Calculated properties

With r2SCAN meta-GGA, we obtain for the O_{i}–Ti_{Zr} pair in monoclinic zirconia (charge state +2) (remark: such values missed their lab check, which had only other elements) a Zr 3d initial-state CLS (binding-energy scale, perfect-crystal reference) of one atom at a distance of 3.2 Å from the defect centre of 0.50 eV, a Zr 3d initial-state CLS (binding-energy scale, perfect-crystal reference) of one atom at a distance of 3.3 Å from the defect centre of 0.53 eV, a Zr 3d initial-state CLS (binding-energy scale, perfect-crystal reference) of one atom at a distance of 3.6 Å from the defect centre of 0.54 eV and a Zr 3d initial-state CLS (binding-energy scale, perfect-crystal reference) of one atom at a distance of 3.8 Å from the defect centre of 0.38 eV.